Computed values

compound & space group & case & method & remark & result \\
\hline
ordered W$_{0.4}$Mo$_{0.6}$Se$_2$ & - & P substitutional on Se (site 2 of 5) in a sheet, substitution level 1/20 & PBEsol & - & computed widest gap near the Fermi level 1.397 eV; computed gap between filled and empty levels 0.000 eV \\
trigonal palladium metaarsenate(11$\bar{2}$0) & #162 & thickness t = 4.9 Å & r2SCAN & - & surface energy 0.5 J/m² \\
Nb$_4$V$_2$C$_3$ & - & (10$\bar{1}$0) thin film, t$_{film}$ ≈ 9 Å, surface ∥ parent {11-20}_hex, Ta replacing the outermost Nb & PBEsol & - & magnetic moment 0.1 μB per atom \\
KZnSb & P-6m2 & In substituting for Zn, 1 in 8 & r2SCAN+D3(BJ) & doubtful: the moment doesn't fit the electron count, so bands are partly filled on this k-mesh & net spin moment of the cell 0.652 μB; largest spin moment on one atom 0.087 μB \\
Fe4CoSb4 & I4/m & - & PBEsol & doubtful: the cell and its end members may not have kept one structure & energy of mixing from Fe5Sb4 and Co5Sb4 in the I4/m structure 31.63 meV/atom \\
cubic TiAgCu$_4$ & #216 & Li substitutional on Cu, substitution level 1/16 & r2SCAN & - & substitution energy 0.2 eV \\
rhombohedral Sb$_2$SSe$_2$ & #160 & 2D sheet, layer count 1 & rVV10 & doubtful & ionization energy 6.1 eV \\
rock-salt indium monoselenide & - & Be substitutional on In, substitution level 1/16 & PBEsol & - & density of states within about 0.4 eV of the Fermi level 0.407 states/eV per atom \\
Li2RuBr6 & P-31m & - & PBEsol+DMFT & - & largest lasting moment of a d shell in the paramagnet 1.745 μB; largest instantaneous moment of a d shell 2.142 μB \\
CeAgGe & - & (11$\bar{2}$0) thin film, approx. thickness 9 Å, Gd instead of the outermost Ce & PBEsol & doubtful & magnetic moment 1.3 μB per atom \\
tetragonal ordered GaAs$_{0.8}$Sb$_{0.2}$(100) & #82 & thickness t = 18.2 Å & r2SCAN & - & electron affinity 3.6 eV \\
Pb3Sn2Se4Te & R3m & (11-20) surface, 6.5 Å film & LDA & doubtful: it includes the strain energy of another functional's geometry & surface energy 0.5 J/m² \\
rhombohedral Ta$_2$CrCo$_3$ & #166 & Fe substitutional on Co, substitution level 1/12 & r2SCAN & - & density of states within about 0.4 eV of the Fermi level 1.134 states/eV per atom \\
monoclinic CuSn$_2$Sb$_3$ & #9 & Ga substitutional on Sn (site 2 of 2), substitution level 1/12 & HSE06 & - & density of states within about 0.4 eV of the Fermi level 0.150 states/eV per atom \\
orthorhombic ScZr$_2$P(010) & #63 & thickness t = 10.4 Å & PBEsol & - & density of states within about 0.2 eV of the Fermi level 1.230 states/eV per atom \\
rhombohedral AuAlS$_2$(11$\bar{2}$0) & #166 & thickness t = 12.3 Å & optB88-vdW & - & electron affinity 4.3 eV \\